Computed values

formula  symmetry  system  functional  remark  result
Li2InSb  P4/mmm  +2.4% biaxial strain in the (001) plane  LDA  doubtful  average band velocity magnitude at EF 9.104 10⁵ m/s
La2NP  R-3m  -3% biaxial strain in the (0001) plane  vdW-DF2  -  volume per atom 23.5 Å³ per atom
BiPO4  Cmcm, no. 63  under biaxial strain of +0.75% in the (010) plane  HSE06@PBE  -  calculated direct band gap 5.535 eV
GeC3O8  C2, no. 5  under biaxial strain of +3% in the (001) plane  r2SCAN  -  longest C bond length in the first coordination shell 1.503 Å; out-of-plane strain ε⊥ for the (001) orientation -2.124 %
Ti3Ge3S2O2  C2, no. 5  -  PBE  -  formation energy from the elements -0.97 eV per atom
Hf2SrBaO6  P4/mmm, no. 123  -  PBE  -  formation energy from the elements -3.38 eV per atom
Ta2NbP3  P-62m  -  SevenNet-l3i5 (machine-learned potential)  -  bulk modulus B0 199 GPa
In3Lu  Pm-3m, no. 221  -  MACE-MPA-0 (machine-learned potential)  -  shear modulus (VRH average) 28.80 GPa; VRH-averaged elastic modulus E 73.62 GPa; elastic constant C11 84.08 GPa; elastic constant C12 40.96 GPa; elastic constant C44 34.95 GPa; Poisson's ratio (Voigt–Reuss–Hill average) 0.278